compound	case	theory	remark	result
Ag_2 adsorbed on TMS-functionalized α-cristobalite SiO₂(101) (2.4 O-TMS and 2.4 OH groups per nm²)	prior to any reaction with the substrate	r²SCAN+rVV10	this method missed its lab check; may include a change of the surface itself; an atom lies within the surface; the flat form isn't level	relative energy of the upright or heaped isomer with respect to the flat-lying isomer 0.10 eV
the reaction Pt(CH3)2(cod)* + O* → Pt(CH3)2* + cyclo[CH(O)CH2CH2CHCHCH2CH2CH]* on Pt(111)	cod: 1,5-cyclooctadiene	RPBE//rev-vdW-DF2	only an estimate, as no saddle converged	energy barrier measured from the isolated adsorbed reactants 1.25 eV